DFT results

* tetragonal Ir5Ru [P4/mmm], (110) face, 5.7 Å slab: DFT (r2SCAN) (remark: doubtful) electronic DOS in a window of about ±0.2 eV centered on the Fermi energy 1.220 states/eV per atom
* YGeS [I4/mmm], (100) surface, 7.5 Å film: DFT-LDA electronic DOS in a window of about ±0.2 eV centered on the Fermi energy 0.473 states/eV per atom
* tetragonal Al3Zr2 [P4/m], (110) face, 18.7 Å slab: hybrid DFT (HSE06) electronic DOS in a window of about ±0.2 eV centered on the Fermi energy 0.478 states/eV per atom
* Cu8Al [I4/mmm], (100) surface, 7.6 Å film: hybrid DFT (HSE06) (remark: doubtful) electronic DOS in a window of about ±0.2 eV centered on the Fermi energy 0.232 states/eV per atom
* orthorhombic Co2InY [Pmma]: hybrid DFT (HSE06) electronic DOS in a window of about ±0.2 eV centered on the Fermi energy 0.275 states/eV per atom, degree of spin polarisation around E_F 25.01 %, largest atomic spin magnetic moment 2.132 μB
* tetragonal CoRu3Si5W [P4mm]: DFT (PBEsol) electronic DOS in a window of about ±0.2 eV centered on the Fermi energy 0.476 states/eV per atom, G_H 84.98 GPa, aggregate Young's modulus Y (VRH) 229.7 GPa, C11 402.5 GPa, C12 195.0 GPa, C13 170.5 GPa
* Pt2Sn5, film, in (10-11) orientation,, approx. thickness 8 Å, Ge instead of the outermost Sn: SG4 (remark: doubtful) electronic DOS in a window of about ±0.2 eV centered on the Fermi energy 0.464 states/eV per atom
* Hf2TiIrO8, (010) film, about 10 Å thick ({110} on the underlying tetragonal axes): hybrid DFT (HSE06) electronic DOS in a window of about ±0.2 eV centered on the Fermi energy 0.134 states/eV per atom, degree of spin polarisation around E_F -100 %, largest atomic spin magnetic moment 0.730 μB
* triclinic Ag8Cu [P-1], (001) face, 12.2 Å slab: optB88-vdW electronic DOS in a window of about ±0.2 eV centered on the Fermi energy 0.260 states/eV per atom
* InGa4Al [C2/m], (100) surface, 6.8 Å film: DFT (r2SCAN) electronic DOS in a window of about ±0.2 eV centered on the Fermi energy 0.364 states/eV per atom
* ScNb2O6 [P21/c], (010) surface, 7.1 Å film: DFT (PBEsol) electronic DOS in a window of about ±0.2 eV centered on the Fermi energy 0.181 states/eV per atom
* orthorhombic Au6GaMg5 [Immm], (001) face, 6.9 Å slab: DFT (PBEsol) electronic DOS in a window of about ±0.2 eV centered on the Fermi energy 0.357 states/eV per atom
* rhombohedral HfN4Sc4 [R-3m]: HSE03 electronic DOS in a window of about ±0.2 eV centered on the Fermi energy 0.300 states/eV per atom
* hexagonal Al3PdTa2 [P63/mmc], (10-10) face, 13.4 Å slab: DFT (r2SCAN) electronic DOS in a window of about ±0.2 eV centered on the Fermi energy 0.533 states/eV per atom
* CaIr2Sn2 [P4/nmm], (110) surface, 6.5 Å film: DFT (r2SCAN) electronic DOS in a window of about ±0.2 eV centered on the Fermi energy 0.490 states/eV per atom
* orthorhombic Cu4In [Imma]: DFT (PBEsol) electronic DOS in a window of about ±0.2 eV centered on the Fermi energy 0.304 states/eV per atom
* trigonal platinum monoboride (PtB) [P-3m1], (10-10) face, 15.9 Å slab: r2SCAN+SOC electronic DOS in a window of about ±0.2 eV centered on the Fermi energy 0.178 states/eV per atom
* MgSc2Zn [P4mm], (110) surface, 8.9 Å film: AM05 electronic DOS in a window of about ±0.2 eV centered on the Fermi energy 1.152 states/eV per atom
* hexagonal rhodium monoboride (RhB) [P63/mmc], (10-10) face, 8.7 Å slab: DFT-LDA electronic DOS in a window of about ±0.2 eV centered on the Fermi energy 0.244 states/eV per atom
* rhombohedral Rh2Sn4Zn [R-3m]: HSE12s electronic DOS in a window of about ±0.2 eV centered on the Fermi energy 0.330 states/eV per atom
* AgAu8Pd2, film, in (110) orientation,, ca. 8 Å thick, in the ordered crystal's own setting, outermost Au sites occupied by Cu: DFT (r2SCAN) electronic DOS in a window of about ±0.2 eV centered on the Fermi energy 0.302 states/eV per atom
* hexagonal AlCu3Nb2 [P63/mmc], (10-10) face, 12.8 Å slab: hybrid DFT (HSE06) electronic DOS in a window of about ±0.2 eV centered on the Fermi energy 0.527 states/eV per atom, largest atomic spin magnetic moment 0.739 μB
* Rh3Pt [I4/mmm], (100) surface, 9.5 Å film: DFT (PBEsol) electronic DOS in a window of about ±0.2 eV centered on the Fermi energy 1.746 states/eV per atom
* rhombohedral SeSiY2 [R-3m], (10-10) face, 3.5 Å slab: hybrid DFT (HSE06) electronic DOS in a window of about ±0.2 eV centered on the Fermi energy 0.329 states/eV per atom